We ran DFT (r2SCAN) on a Zn atom (bonded to 4 O and 1 H; to 4 O without the defect; 1.83 Å from the defect) at interstitial H (charge -1; as H on metal; nearest metals Ga at 1.6 Å, Zn at 1.8 Å, Ga at 2.9 Å, In at 3.0 Å and Ga at 3.2 Å) in amorphous InGaZnO$_{4}$ (remark: such values missed their lab check; a learned potential made the glass; usually not the lowest form at this charge; the sign means little, as η is near 1) and found that its ⁶⁷Zn quadrupole coupling C_Q (eQV_zz/h) is -19.3 MHz and its asymmetry parameter η of the electric field gradient tensor is 0.99.